First-principles data

We ran LAK on r2SCAN geometries on an O atom (bonded to 1 Ga and 3 Zn; to 1 Ga and 2 Zn without the defect; 3.96 Å from the defect) at interstitial H (charge -1; as a hydroxyl; nearest metals Zn at 2.2 Å, Zn at 2.4 Å, Zn at 2.5 Å, Zn at 2.6 Å and Zn at 2.7 Å) in amorphous gallium zinc oxide with an atomic Ga:Zn ratio of 1:2 (remark: such values missed their lab check; a learned potential made the glass; metals trap two of the electrons, and in HSE06 such forms are almost never as stable as charge +1; includes a lasting rearrangement of the glass) and found that its ¹⁷O C_Q is -3.00 MHz.
We ran RPBE//rev-vdW-DF2 on the Langmuir–Hinshelwood reaction between Al(CH3CH(CH2)CH3)2* and RuCl2(CO)3* yielding Al(CH3CH(CH2)CH3)2Cl* and RuCl(CO)3* on the Al/Ru-terminated RuAl(110) slab (remark: the saddle has no imaginary mode on a rigid slab) and found that its barrier height from the separately adsorbed reactants is 0.40 eV.
When an O vacancy near the interface of orthorhombic Hf0.5Zr0.5O2(100) on amorphous Al2O3 (5.9 Å into the orthorhombic Hf0.5Zr0.5O2 from interface 1, at a site bonded to 1 Hf + 2 Zr) is calculated with HISS (remark: one site in one model; the same calculation in HSE06 missed its lab check), the effective electron correlation energy, U_eff, of the defect in charge state 0 is 1.05 eV and the effective electron correlation energy, U_eff, of the defect in charge state -1 is -0.06 eV.
When Cl_C-Al_Si in 4H-SiC (P6_3mc) (4H polytype, charge +1, spin 1/2, on the hexagonal site of C and the hexagonal site of Si, about Cs symmetry, nucleus: Al with 3 C at 1.91 Å and 1 Cl at 2.30 Å, part of the defect, 3.88 Å from the atom with the most spin) is calculated with r2SCAN on HSE06 geometries, the ²⁷Al quadrupolar coupling constant is 28.4 MHz and the Voronoi spin population of the atom is 0.000 electrons.
When W on Hf's site near the interface of amorphous HfO2 on amorphous SiO2 (0.3 Å into the amorphous HfO2 from interface 2, at a site bonded to 7 O) is calculated with r2SCAN (remark: one site in one model; shallow levels aren't counted; includes a wider rearrangement of the stack), the lowest-formation-energy charge state with the Fermi level at the valence band edge of amorphous HfO2 is 2 e and the q at EF = E_CBM of amorphous HfO2 is -3 e.
When SiH3CH3(ads) → CH3(ads) + SiH3(ads) on iPr-dad-precovered Ni/Si-terminated NiSi(111) (0.6 iPr-dad per nm²) (1.54 nm² cell, iPr-dad: 1,4-diisopropyl-1,4-diazabutadiene) is calculated with harmonic transition-state theory on optB88-vdW//rev-vdW-DF2 (remark: the same calculation in rev-vdW-DF2 missed its lab check on clean surfaces' barriers; an adsorbed state may be short-lived; a lower path, on which other bonds change too, may exist), the log10(k1/s⁻¹), forward step, T = 200 °C is -7.0, the log10(k1/s⁻¹), forward step, T = 300 °C is -3.8 and the log10(k1/s⁻¹), forward step, T = 400 °C is -1.5.
When the vapor-phase conversion of Mo(CH3)F5 and Al(CH3)3 into Mo(CH3)2F4 and Al(CH3)2F by exchange of ligands is calculated with r2SCAN-D4//ωB97X-D3(BJ) (ωB97X-V for some structures) (remark: not checked against measurements), the ΔH‡ (298 K, singlet path, vs. separated reactants) is -51.9 kJ/mol.
We ran binary-encounter-Bethe (BEB) theory on G0W0 levels//ωB97X-D3(BJ) on gaseous Ti(NEtMe)4 (name: tetrakis(ethylmethylamido)titanium) (remark: not checked against measurements) and found that its peak total electron-impact ionisation cross-section is 52.2 Å² and its electron energy at the ionization cross section maximum is 72 eV.
When an O vacancy in the near-interface region of the SiO2/4H-SiC stack with polar interfaces, model 3 (in a-SiO2 5.3 Å from interface 1, the Si-face 4H-SiC(0001)/a-SiO2 interface, site bound to 2 Si) is calculated with HSE06 (remark: one site in one model), the total spin magnetisation in charge state +1 is 1 μ_B, the d(Si–Si), shortest across the vacancy in the +1 charge state is 4.51 angstrom and the Hirshfeld spin population of the most spin-polarized atom, Si, charge state +1 is 0.67 μ_B.
When dissociation of adsorbed SiH2Cl2 into SiH2Cl* and Cl* on Si-terminated CoSi2(111) bearing 1.8 PF3 per nm² (periodic surface cell of 1.12 square nanometres) is calculated with harmonic transition-state theory on RPBE//rev-vdW-DF2 (remark: the reactant is unbound in this method, so this means little), the log10(k1/s⁻¹), forward step, T = 200 °C is 2.0, the log10(k1/s⁻¹), forward step, T = 300 °C is 3.7 and the log10(k1/s⁻¹), forward step, T = 400 °C is 4.9.
We ran r2SCAN on a free-standing (101) nanofilm (thickness 1.12 nm) of CuAl2 (I4/mcm) (conduction along [1-1-1] at 300 K, partitioned by atomic-sphere projection weights, slab of 18 atomic layers cleaved to leave Al 0.34 Å above the underlying Cu plane on each face, ordered array of 4.3 O adatoms per nm² on the upper face) and found that its G_layer/G_total (ballistic, layer 18 from the top, Al) is 4.1 %.
When an N atom (in C6H18N3Si; bonded to 2 C and Si, and to Pd of the surface; one of 2 alike) of reacted SiH(NMe2)3 (split into C6H18N3Si (on Pd) and H (on Pd)) on pristine Pd(111) (θ = 0.95 nm⁻²) is calculated with r2SCAN on r2SCAN+rVV10 geometries (remark: other products may be lower), the Bader atomic charge q(N) in the electronic ground state is -1.41 e, the final-state Bader charge of N, including the core-hole charge is -1.29 e and the screening electrons gained by the adsorbate with the core hole (Bader count, which overstates charge transfer) is 0.70.
We ran r2SCAN+rVV10//rev-vdW-DF2 on the surface reaction N2O* → NO* + N* over Ir(111) in the presence of 3.1 adsorbed acac groups per nm² (1.61 nm² cell, acac: acetylacetonate) (remark: the same calculation in rev-vdW-DF2 missed its lab check on clean surfaces' barriers; an adsorbed state may be short-lived; the layer has a lower arrangement that the search missed; the barrier may be far too high, as the path may not begin at the reactant's lowest pose; the search may have missed a lower arrangement of the layer) and found that its reaction barrier measured from the adsorbed reactant is 1.01 eV.
When an O atom (bonded to 2 In and 2 Zn; 2.64 Å from the defect) at an O vacancy (charge +2; the missing O was bonded to 2 In and 1 Zn; nearest metals Zn at 1.9 Å, In at 2.2 Å, In at 2.3 Å, In at 3.2 Å and In at 3.5 Å) in amorphous 10:1:1 indium-gallium-zinc oxide is calculated with HSE06 on r2SCAN geometries (remark: such values missed their lab check; a learned potential made the glass), the ¹⁷O C_Q is 3.17 MHz.
We ran r2SCAN on an O atom (bonded to 1 In and 3 Zn; 3.01 Å from the defect) at interstitial H (charge -1; as a hydroxyl; nearest metals Zn at 2.4 Å, Zn at 2.9 Å, In at 2.9 Å, Zn at 2.9 Å and In at 3.0 Å) in amorphous indium zinc oxide with an atomic In:Zn ratio of 1:3 (remark: not checked against measurements; a learned potential made the glass; it may ionize in a larger cell; metals trap two of the electrons, and in HSE06 such forms are almost never as stable as charge +1; includes a lasting rearrangement of the glass; without the cell's charged background, about 0.2 eV higher per unit of positive charge; with the core hole its sign may differ) and found that its initial-state oxygen 1s core-electron binding energy minus its mean value in the film without defects is 0.16 eV and its O 1s binding energy shift without final-state effects, relative to the same atom in the absence of the defect is 0.09 eV.
We ran RPBE//r2SCAN+rVV10 on the reaction O-H* + Ti(NEtMe)4 → O-Ti(NEtMe)3* + HNEtMe (first ligand exchange) on hydroxylated anatase TiO2(001), with 4.7 terminal OH per nm² (1.28 nm² cell) (remark: r2SCAN+rVV10 missed its lab check on barriers; no saddle was found) and found that its effective energy barrier including the desorption step (largest climb from any state to any later state) is 0.63 eV.
When the reaction Si3H8* → SiH3SiHSiH3* + H* on Si-terminated NbSi2(10-12) precovered with 16.3 F per nm² (1.53 nm² cell) is calculated with RPBE//rev-vdW-DF2 (remark: the surface itself rearranges; the layer rearranges into a lower form than its reference; it may split as it lands; the layer has a lower arrangement that the search missed; counts from the reactant's rearranged layer; may include a further rebuilding of the surface; the reactant is unbound in this method, so this means little), the reaction barrier measured from the adsorbed reactant is 1.36 eV.
When Cl trapped at a vacancy of N in Nb4N3 (I4/mmm) (the lowest of the inequivalent N sites, Cl next to 6 Nb and 8 N, including the vacancy's formation, Cl taken from Cl2 gas, removed N referred to the pure element) is calculated with r2SCAN+rVV10 on rescaled r2SCAN geometries (remark: not checked against measurements), the heat of solution without zero-point correction is 4.13 eV and the heat of solution with the ZPE correction calculated in r2SCAN is 4.17 eV.
We ran r2SCAN on an O atom (bonded to 1 In and 3 Zn; 3.15 Å from the defect) at an O vacancy holding one H (charge -1; as H on metal; the missing O was bonded to 2 In and 2 Zn; nearest metals Zn at 1.8 Å, Zn at 1.9 Å, In at 2.4 Å, In at 3.1 Å and Zn at 3.5 Å) in amorphous In-Ga-Zn oxide (In:Ga:Zn = 2:1:3) (remark: such values missed their lab check; a learned potential made the glass; the structure isn't a minimum in HSE06; it may ionize in a larger cell; metals trap two of the electrons, and in HSE06 such forms are almost never as stable as charge +1) and found that its ¹⁷O C_Q is -2.06 MHz and its electric field gradient asymmetry parameter is 0.74.
When V_N-Ga_Al in wurtzite AlN (P6_3mc) (charge 0, spin 1/2, about C1 symmetry, nucleus: N with 4 Al at 1.87 to 1.89 Å, 4.44 Å from the atom with the most spin) is calculated with HSE06, the PAW-sphere p spin population of the atom is 0.023 electrons.
We ran r2SCAN+rVV10//rev-vdW-DF2 on HI* → H* + I* on F-precovered Mo(110) (10.7 F/nm²) (periodic surface cell of 1.12 square nanometres) (remark: not checked against measurements; an adsorbed state may be short-lived; the layer rearranges into a higher form than its reference, and a lower one may exist; the layer has a lower arrangement that the search missed) and found that its reaction energy with each species adsorbed separately is -2.36 eV.
When a single Ru adatom on a coherently strained Ag bilayer on a substrate of Pt(111) is calculated with RPBE (remark: the same calculation in r2SCAN+rVV10 missed its lab check on metal adatoms; the added element's arrangement is assumed), the E_ads (vs. isolated atom, negative = bound) is -2.000 eV.
When an In atom (neighbours O at 2.09, 2.13, 2.18, 2.18 and 2.18 Å; H at 1.87 Å; nearest metal In at 3.13 Å; 1.87 Å from the defect) at an O vacancy with one H 3.7 Å away (charge -1; as H on metal; the missing O was bonded to 3 In; the metals nearest to the vacant site are In at 1.9 Å, In at 2.0 Å, In at 2.4 Å, In at 2.7 Å and Zn at 4.0 Å) in amorphous indium zinc oxide with an atomic In:Zn ratio of 5:1 is calculated with HSE06 ΔSCF on r2SCAN geometries (remark: not checked against measurements; a learned potential made the glass; the structure isn't a minimum in HSE06; it may ionize in a larger cell; metals trap two of the electrons, and in HSE06 such forms are almost never as stable as charge +1; without the cell's charged background, about 0.2 eV higher per unit of positive charge), the In 3d core-level binding energy shift relative to the In average in the defect-free film is -0.66 eV.
We ran DD-PBE0 on HSE06 geometries on Hg on C's site in C (Fd-3m) (charge +1, spin 3/2, about Td symmetry, nucleus: C with 3 C at 1.49 Å and 1 Hg at 1.94 Å, with the most spin, mean of 4 alike) and found that its isotropic ¹³C hyperfine coupling constant is 15.5 MHz, its ¹³C anisotropic hyperfine parameter b (A∥ = a + 2b) is 16.3 MHz and its Voronoi spin population of the atom is 0.407 electrons.